First-principles data

r2SCAN predicts that a (111)-oriented surface of cubic AuGeLi2 (F-43m, #216) (outermost layer Li, subsurface Au) has a WF of 2.78 eV.